Computed values

We ran HSE06-D3//r2SCAN+rVV10 on Sn(NMe2)4 adsorbed on α-cristobalite SiO2(101) with 4.9 Si-CH3 per nm² (coverage 0.61 per nm², reacted: split into SnC7H21N3 (with CH3 from the surface, unbound) and C2H6N (on Si), 1 Sn-N bond opened) (remark: not checked against measurements; other products may be lower) and found that its reactive chemisorption energy, gas-phase reference (negative = exothermic) is -1.46 eV. When Rh(EtCp)(cod) adsorbed on Rh(211) (cod: 1,5-cyclooctadiene) is calculated with detailed balance with unit sticking on r2SCAN+rVV10//rev-vdW-DF2 (remark: the same calculation in rev-vdW-DF2 missed its lab check on binding energies; some starts fell apart, so it may be short-lived; the slab's lower magnetic state isn't used), the log10 k_des(200 °C) in s⁻¹ is -23.3, the log10 k_des(300 °C) in s⁻¹ is -15.9 and the log10 k_des(400 °C) in s⁻¹ is -10.8. When a manganese substitutional on zinc (MnZn) in zinc monoxide (ZnO) (spin state with total moment 4 μB for defect charge +1 and 5 μB for defect charge 0) is calculated with DD-r2SCAN + one-dimensional multiphonon theory with HSE06 coupling (remark: the carrier changes its orbital on the way; other routes probably dominate; such values missed their lab check badly, and real capture can be far faster), the electron trapping cross-section at room temperature, direct multiphonon mechanism, trap charge +1 before capture is 8.8e-18 cm². When polar orthorhombic (Pca21) ZrO2 with Lu on 12.5% of the cation sites and compensating vacancies on 3.12% of the O sites (zero external stress, one Zr28Lu4O62 SQS supercell, one domain, index 1 for the long axis and 3 for the polar axis, pointing along P relative to fluorite) is calculated with r2SCAN+rVV10 (remark: functionals disagree widely), the clamped-ion piezoelectric constant e33 is 0.52 C/m2 and the ionic contribution to the piezoelectric coefficient e33 is -0.95 C/m2. When the gas-phase dissociation PH2(NEtMe) → PH(NEtMe) + H is calculated with r2SCAN-D4//ωB97X-D3(BJ) (remark: not checked against measurements), the bond strength (BDE, 0 K) is 2.97 eV. When an isolated pair of neutral V and Cu atoms (lowest electronic state found, spin-unrestricted) is calculated with scalar-relativistic PBE0 (remark: unlike r2SCAN's), the difference between the numbers of majority- and minority-spin electrons at 0.5 Å is 0.00. When H interstitial in amorphous In-Zn-O (In:Zn = 1:3) (O-site average, CN(O–Zn) = 4) is calculated with r2SCAN (remark: a learned potential made the glass; not checked against measurements), the energy referenced to the average over O sites, charge +1 is -0.10 eV. We ran r2SCAN on bismuth in place of an tantalum atom in amorphous Ta36Si14N50 (arithmetic mean over sites) (remark: a learned potential made the glass) and found that its atoms-in-molecules (AIM) charge on Bi is 0.70 e, its Bi Bader volume is 19.3 Å³, its magnetic moment per Bi atom is 0.0 μ_B and its distance from Bi to its nearest neighbor is 2.39 Å. When N on O's site in amorphous Ga-Zn oxide (Ga:Zn = 1:5) (at an O site originally bonded to Zn at 1.88 Å, Zn at 1.90 Å, Ga at 1.98 Å) is calculated with DD-PBE0 (remark: a learned potential made the glass; not checked against measurements, and a related check on crystals missed; one site in one model; includes a lasting rearrangement of the glass), the E_CBM - E(−/+) is 1.04 eV and the E(−/+) - E_VBM is 2.59 eV. When an In atom (bonded to 4 O at 2.02 to 2.18 Å) in glassy InGaZnO4 (pristine, quenched model 4) is calculated with HSE06 on r2SCAN geometries (remark: such values missed their lab check, which had only other elements; a learned potential made the glass), the ¹¹⁵In nuclear quadrupole coupling constant (C_Q) is -158 MHz. We ran r2SCAN with HSE06 band edges on a phosphorus substitutional on hafnium (PHf) in ordered Hf0.5Zr0.5O2 in P2_1, #4 (chemically ordered alloy, elemental reservoirs (Δμi = 0 for all species)) (remark: not checked against measurements) and found that its formation energy ΔEf with the Fermi level at the center of the bandgap is 6.89 eV and its favoured charge state with the Fermi energy at the middle of the band gap is 1 e. When a boron interstitial (B_i) in ruthenium monosilicide (RuSi) in Pm-3m, #221 (in 1 bar B2H6 + 1 bar H2, provided no compound precipitates) is calculated with r2SCAN (remark: not checked against measurements), the base-10 logarithm of the solid solubility of boron at 100 °C in atoms per matrix atom is -31.6, the base-10 logarithm of the solid solubility of boron at 400 °C in atoms per matrix atom is -15.3 and the base-10 logarithm of the solid solubility of boron at 800 °C in atoms per matrix atom is -7.5. We ran HSE06-D3(BJ)//r2SCAN+rVV10 on tetrakis(dimethylamido)hafnium adsorbed on a full inhibitor layer of iodoethane (bound by EtI → C2H5* + I*; 1.7 per nm²) on OH-terminated amorphous HfO2 (6.7 OH nm⁻²) (slab cell with a surface area of 1.19 nm²) (remark: not checked against measurements; crowded by its periodic images; includes a rearrangement of the surface; one patch of a glass that a learned potential made) and found that its molecular adsorption energy (negative if bound) is -0.97 eV. When the reaction RuH2(PF3)4(g) + 4 O3(g) → Ru(s) + 4 POF3(g) + H2(g) + 4 O2(g) is calculated with CCSD(T) with measured sublimation enthalpies, the ΔH_298K for the reaction is -16.16 eV. When the protolytic elimination of HCl from HfCl4 + CH3OH to form Hf(CH3O)Cl3 in the gas phase is calculated with ωB97M-V//ωB97X-D3(BJ) (remark: this method missed its lab check on transition metals' reaction enthalpies), the ΔH of reaction at 298 K is -7.0 kJ mol⁻¹, the Gibbs free energy of reaction at 100 °C and 1 bar is -5.6 kJ mol⁻¹, the Gibbs free energy of reaction at 200 °C and 1 bar is -4.6 kJ mol⁻¹, the Gibbs free energy of reaction at 300 °C and 1 bar is -3.6 kJ mol⁻¹ and the Gibbs free energy of reaction at 400 °C and 1 bar is -2.6 kJ mol⁻¹. When the reaction B-N + NH3 → B-NH2 + H-N of one molecule with one B-N bond in non-crystalline sp² BN (local geometry of one bond selected for a low transition state: length 1.48 Å, B–N–B angles involving it 102° and 143°, 3 N nearest neighbours at the attacked B, 3 B at the leaving N) is calculated with r2SCAN+rVV10 (remark: not checked against measurements; the glass is a bond-switching model), the relative energy ΔE of the reactant complex (free gas + empty glass = 0) is -1.36 eV. We ran r2SCAN-D4//ωB97X-D3(BJ) on the gas-phase abstraction Rh(acac)(cod) + OH → Rh(CH3C(O)CHC(CH2)O)(cod) + H2O (acac: acetylacetonate, cod: 1,5-cyclooctadiene) (remark: the same calculation in ωB97M-V missed its lab check on transition metals' reaction enthalpies) and found that its ΔH of reaction at 298 K is -107.5 kJ mol⁻¹. We ran PW6B95-D3(BJ)//ωB97X-D3(BJ) on the gas-phase reaction MoO2Br2 + Si(OH)(OSiH3)3 → MoO2(OH)Br + SiBr(OSiH3)3 (second reactant: a molecular model of a lone silanol; surface modeled: silica) (remark: not checked against measurements) and found that its ΔH of reaction at 298 K is 47.8 kJ mol⁻¹. When Mg in place of Al at the 180° domain wall on (10-10) in wurtzite AlN (the zigzag inversion boundary IDB*, charge -1, one defect per 185 Å² of wall) is calculated with HSE06 on r2SCAN+rVV10 geometries (remark: not checked against measurements; uncorrected for its images' field, which can attract the wall), the defect binding energy at the domain wall, where positive values favour binding is 0.083 eV and the unsigned energy difference of the defect between the two domains is 0.000 eV. When a surface O atom (bonded to 3 Ge; 3.7 Å below the surface's top heavy atom; one of 6 alike) of fluorinated rutile GeO2(110) surface (5.6 terminal F/nm², 5.6 bridging F/nm²) is calculated with r2SCAN ΔSCF on r2SCAN+rVV10 geometries (remark: its lab check passed, but had no case like this), the O 1s CEBE (vs. vacuum, calibrated to one measured line) is 539.16 eV, the O 1s binding energy shift relative to the substrate peak is -0.15 eV, the initial-state contribution to the O 1s core-level shift relative to the substrate peak is -0.12 eV and the ΔBE_final(O 1s) vs. substrate peak is -0.03 eV. We ran ωB97M-V/SMD//B3LYP-D4 with no outer waters on aqueous [Pt(OH)2(H2O)2] (square planar, singlet) and found that its smallest Pt–O(hydroxide) Wiberg bond index (WBI) is 0.54, its maximum Pt–OH Wiberg bond index is 0.55 and its Pt–OH2 Wiberg bond index is 0.27. We ran ωB97M-V//ωB97X-D3(BJ) on gaseous CoBr(CO) (name: bromo(carbonyl)cobalt) and found that its energy change of the cation on relaxation from the neutral geometry is -0.39 eV. When the gas-phase dissociative electron attachment e⁻ + AlMe(hfac) → Al(hfac) + CH3⁻ (hfac: hexafluoroacetylacetonato) is calculated with PBE0-D3(BJ)//ωB97X-D3(BJ) (remark: not checked against measurements), the thermodynamic threshold energy at 0 K is 3.14 eV. When the reaction Si-Si + NH3 → Si-NH2 + H-Si of one molecule with one Si-Si bond in hydrogenated amorphous silicon carbide (SiC:H) with 42% H (modelled as Si40C44H60) (at one 2.31 Å bond picked as typical, with the attacked Si bonded to 1 H, 2 C and 1 Si, and the leaving Si to 2 C and 2 Si at angles of 103°, 113° and 114° to the bond) is calculated with transition-state theory on r2SCAN+rVV10 (remark: not checked against measurements; the glass is a bond-switching model; other bonds change too; no tunnelling or back reaction), the base-10 logarithm of the ZPE-inclusive rate prefactor in s⁻¹ at 900 °C is 12.5. When the surface step Ni(CH2CHCH2)2* + H* → Ni(CH2CHCH2)* + CH3CHCH2* on the (111) face of nickel is calculated with harmonic transition-state theory on RPBE//rev-vdW-DF2 (remark: the saddle is only one stage's, and another may be higher; DFT didn't follow the whole path), the log10 of the forward rate constant in site⁻¹ s⁻¹ at 200 °C and unit coverages is 1.6, the log10 of the forward rate constant in site⁻¹ s⁻¹ at 300 °C and unit coverages is 3.7, the log10 of the forward rate constant in site⁻¹ s⁻¹ at 400 °C and unit coverages is 5.2 and the log10 of the reverse rate constant in s⁻¹ at 300 °C, per site at unit coverages is -1.8. We ran rev-vdW-DF2 on the reaction Al(Me-amd)(CH3)2* → Al(Me-amd)(CH3)* + CH3* on Al-terminated θ-CuAl2(001) (Me-amd: N,N'-dimethylacetamidinate) (remark: this method puts whole depositions too far uphill) and found that its reaction energy at infinite separation of the adsorbed species is -0.12 eV. We ran B2GP-PLYP-D3(BJ)//ωB97X-D3(BJ) on the gas-phase dissociative ionization e⁻ + SiF4(NHMe2) → SiF4 + HNMe2⁺ + 2 e⁻ (remark: not checked against measurements) and found that its thermodynamic threshold energy at 0 K is 8.68 eV. We ran HSE06 on r2SCAN geometries on an O atom (bonded to 4 In; 2.38 Å from the defect) at an O vacancy (charge +2; the missing O was bonded to 4 In; nearest metals In at 2.3 Å, In at 2.3 Å, In at 2.5 Å, In at 3.0 Å and In at 3.2 Å) in amorphous In-Ga oxide (In:Ga = 3:1) (remark: such values missed their lab check; a learned potential made the glass; includes a lasting rearrangement of the glass) and found that its ¹⁷O quadrupolar coupling constant C_Q is 3.01 MHz. When amorphous PtAl (melt-quenched, atoms at rest) is calculated with r2SCAN + Kubo-Greenwood on PBEsol geometries (remark: this method missed its lab check on glasses; a learned potential made the glass), the ρ(T → 0) is 134 μΩ cm. We ran HISS + transition-state theory with a kT/h prefactor on a Ga dangling bond (backed by three N) near the interface of SiO2 on the polar faces of Al0.25Ga0.75N (0.6 Å into the Al0.25Ga0.75N from interface 1, the metal face, (0001), of Al0.25Ga0.75N against SiO2, total charge +1, reaction: Ga-H + H on an anion → bare Ga + H2) (remark: one path at one site in one model; the reactants have a lower arrangement; not checked against measurements) and found that its log10 of the ZPE-corrected forward rate constant in s⁻¹ at 125 °C is 8.4 and its log10 of the ZPE-corrected forward rate constant in s⁻¹ at 400 °C is 10.5. We ran r2SCAN + Kubo-Greenwood on PBEsol geometries on Si randomly substituted for Ta in tantalum disilicide (TaSi2) in P6_222, #180 (Ta-site fraction 37%, overall site fraction 12.2/100, no phonons, direction-averaged) (remark: not checked against measurements; the lattice partly rebuilt itself on relaxing) and found that its residual (zero-temperature) resistivity is 173 μΩ cm and its specific residual resistivity of the defects ρ0/c is 14 μΩ cm per % of sites. We ran r2SCAN+rVV10 on a fluorine substitutional on tellurium (FTe) in zinc telluride (ZnTe) and found that its Bader charge of the F atom in charge state +1 is -0.79 e and its Bader charge of the F atom in charge state -1 is -0.82 e.